1. ferroelectric lithium niobate, Sn on the Nb site: DD-RSH-CAM (remark: a charge may not be stable; this method missed its lab check) (2+/-) charge transition level above the VBM 2.03 eV, (2+/-) charge transition level below the CBM 4.16 eV, (-/2-) charge transition level below the CBM 0.52 eV
2. silicon (Si), defect pair of a Se substitutional and a Sn substitutional, net spin 0 μB at charge +2 and 1 μB at charge +1: DD-r2SCAN (2+/+) charge transition level above the VBM 0.53 eV, (2+/+) charge transition level below the CBM 0.62 eV
3. 4H-silicon carbide, defect pair of Mg on the Si site and a Si-on-C antisite, on the hexagonal site of Si and the quasi-cubic site of C, net spin 1 μB at charge +1 and 0 μB at charge 0, in a metastable form at charge 0: HSE06 hybrid DFT (remark: it has rearranged away from the named sites; one charge is never the lowest (negative U)) (+/0) charge transition level above the VBM 0.87 eV, donor ionization energy (+/0) 2.27 eV
4. IGZO (InGaZnO₄) (#10), defect pair of Sn on the Ga site and the In vacancy, with its cations ordered, on the In site with 6 O neighbours at a mean 2.19 Å, net spin 2 μB at charge 0 and 1 μB at charge -1: HSE06 hybrid DFT (remark: one charge is never the lowest (negative U); the same atoms are lower as another defect) acceptor ionization energy (0/-) 1.03 eV, (0/-) charge transition level below the CBM 1.99 eV
5. Al substituting for Se in free-standing monolayer InSe: rev-vdW-DF2 (remark: such values missed their lab check) acceptor ionization energy (0/-) 1.16 eV, (0/-) charge transition level below the CBM 0.30 eV, Fermi-level position of the 0/-1 charge-state transition, with the vacuum level as zero -5.00 eV
6. HZO (HfZrO₄) (#4), Li interstitial, an ordered alloy: HSE06 hybrid DFT (remark: the carriers may be the host's own; a lower state may be missing; the host's gap may be too narrow; this method missed its lab check) (+/0) charge transition level above the VBM 5.11 eV, donor ionization energy (+/0) 0.63 eV
7. single interstitial Ir atom in a-Y₂O₃, mean over cells' lowest sites: HSE06 on r2SCAN geometries (remark: not checked against measurements; a learned potential made the glass) (3+/2+) charge transition level above the VBM 1.85 eV, (2+/+) charge transition level above the VBM 2.52 eV, (+/-) charge transition level above the VBM 3.66 eV
8. rutile tin dioxide (#136), Sn vacancy, net spin 1 μB at charge -3 and 0 μB at charge -4: DD-r2SCAN (remark: an unsure charge correction) (3-/4-) charge transition level above the VBM 3.15 eV, (3-/4-) charge transition level below the CBM 0.84 eV